[r²SCAN+rVV10] α-cristobalite SiO2(101) with OSi(CH3)3 and OH surface densities of 2.4 and 2.4 nm⁻², respectively, band of the Hf-Cl stretch of Cl bonded to Hf (2 modes per cell) at the reacting site after the step O-H* + HfCl4 → O-HfCl3* + HCl, computational cell 1.6 nm² in area (remark: one of several forms of this termination; the product may have lower forms): mean bond distance of the stretching bonds = 2.322 Å, bond-parallel Cartesian force constant k_∥ between the two bonded atoms = 14.5 eV/Å²
[r²SCAN+rVV10] hydroxylated monoclinic HfO2(-111) with terminal and bridging OH densities of 2.3 and 2.3 nm⁻² respectively, band of the Hf-O stretch of OH bonded to Hf (mixed with the motion of the slab's own bonds; torsion of OH bonded to Hf; one mode per cell) at the reacting site before the step O-H* + ZrCl4 → O-ZrCl3* + HCl, computational cell 1.3 nm² in area: mean bond distance of the stretching bonds = 2.037 Å, bond-parallel Cartesian force constant k_∥ between the two bonded atoms = 12.6 eV/Å²
[r²SCAN+rVV10] Si(111) covered with hydrogen except at the reacting site, band of the Si-H stretch of SiH bonded to three Si (2 modes per cell) beside the reacting site before the step SiH2Cl2(g) → SiHCl2* + H* (at two neighbouring top atoms (bare Si and bare Si)), computational cell 1.2 nm² in area: mean bond distance of the stretching bonds = 1.495 Å, bond-parallel Cartesian force constant k_∥ between the two bonded atoms = 15.9 eV/Å²
[r²SCAN+rVV10] hydroxylated α-Al2O3(0001) (15.3 bridging OH/nm²), band of the C-C stretch of CH3 bonded to C (mixed with the C-C stretch of CH2 bonded to C and Si; one mode per cell) at the reacting site after the step O-H* + Si(nPr)Cl3 → O-Si(nPr)Cl2* + HCl, computational cell 1.4 nm² in area (remark: the product may have lower forms): mean bond distance of the stretching bonds = 1.524 Å, bond-parallel Cartesian force constant k_∥ between the two bonded atoms = 18.4 eV/Å², contrib. of named motion to band = 58 %
[rev-vdW-DF2] amorphous InGaZnO4 with 6.9 OH per nm², band of the O-H stretch of OH bonded to Ga and In (one mode per cell) at the reacting site after the step O-SiH2(NHtBu)* + H2O → O-SiH2(OH)* + tBuNH2 (earlier: SiH2(NHtBu)2 binds at O-H and loses NHtBu as tBuNH2), 1.2 nm² cell (remark: one small patch, and a learned potential made the glass; the product may have lower forms): mean bond distance of the stretching bonds = 0.976 Å
[rev-vdW-DF2] β-Si3N4(0001) with surface densities of 6.0 nm⁻² for NH2 and 6.0 nm⁻² for NH, band of the C-C stretch of CH3 bonded to C (mixed with the N-C stretch of CH3 bonded to N; one mode per cell) at the reacting site after the step N-Hf(NH2)(NEtMe)2* + NH3 → N-Hf(NH2)2(NEtMe)* + HNEtMe (earlier: Hf(NEtMe)4 binds at N-H and loses NEtMe as HNEtMe, then NH3 replaces the grafted group's NEtMe with NH2, releasing HNEtMe), computational cell 1.5 nm² in area (remark: the product may have lower forms): mean bond distance of the stretching bonds = 1.523 Å
[r²SCAN+rVV10] H–Ge(111) (one Ge–H bond per surface Ge), band of the Ge-H stretch of GeH bonded to three Ge (5 modes per cell) at the reacting site before the step Ge-H* + SiMe3(NMe2) → Ge-SiMe3* + HNMe2, computational cell 1.2 nm² in area: mean bond distance of the stretching bonds = 1.545 Å, bond-parallel Cartesian force constant k_∥ between the two bonded atoms = 14.8 eV/Å²
[rev-vdW-DF2] bare Rh(111), band of the antisymmetric C-H stretch of CH3 bonded to Al (2 modes per cell) at the reacting site after the step AlMe3 → AlMe2* + Me*, 1.0 nm² cell (remark: the product may have lower forms): mean bond distance of the stretching bonds = 1.103 Å
[r²SCAN+rVV10] bare Mo(110), band of the Pt-C stretch of CH3 bonded to two Mo and Pt (mixed with the Pt-C stretch of CH3 bonded to Pt; one mode per cell) at the reacting site after the step Pt(MeCp)Me3 → Pt(MeCp)Me2* + Me*, 1.1 nm² cell (remark: other bonds also changed, which the equation doesn't show; the product may have lower forms): mean bond distance of the stretching bonds = 2.098 Å, bond-parallel Cartesian force constant k_∥ between the two bonded atoms = 7.9 eV/Å², contrib. of named motion to band = 68 %
[r²SCAN+rVV10] adsorbate-free Ir(111), band of the Ir-H stretch of IrH bonded to 9 Ir (one mode per cell) at the reacting site after the step GeH4 → GeH3* + H*, computational cell 1.0 nm² in area (remark: the product may have lower forms): mean bond distance of the stretching bonds = 1.591 Å, bond-parallel Cartesian force constant k_∥ between the two bonded atoms = 16.5 eV/Å²
[r²SCAN+rVV10] hydroxylated hexagonal La2O3(0001) surface with 10.0 OH/nm², band of the antisymmetric C-H stretch of CH3 bonded to Si (6 modes per cell) at the reacting site after the step O-H* + SiMe3(NMe2) → O-SiMe3* + HNMe2, computational cell 1.2 nm² in area (remark: one of several forms of this termination; the product may have lower forms): mean bond distance of the stretching bonds = 1.096 Å, bond-parallel Cartesian force constant k_∥ between the two bonded atoms = 29.7 eV/Å²